DFT (PBEsol) run on tetragonal Ti2YS4I in P4/mmm, (001) in-plane biaxial strain of -3% finished: D(E) averaged from about 0.2 eV below to about 0.2 eV above EF = 0.551 states/eV per atom, strain energy = 34.53 meV per atom, half-trace of the in-plane stress tensor (compression negative) = -7.532 GPa
OFR2 run on cubic MgCd3O in Pm-3m finished: D(E) averaged from about 0.2 eV below to about 0.2 eV above EF = 0.375 states/eV per atom
HSE06 hybrid DFT run on orthorhombic Pd2TaMg in Cmmm finished: D(E) averaged from about 0.2 eV below to about 0.2 eV above EF = 0.385 states/eV per atom
r2SCAN meta-GGA run on monoclinic Ir2Co3Si5 in C2/m, under uniaxial strain of -0.8% in the [100] direction finished: D(E) averaged from about 0.2 eV below to about 0.2 eV above EF = 0.465 states/eV per atom, strain energy = 0.466 meV per atom, uniaxial stress (tension positive) = -1.415 GPa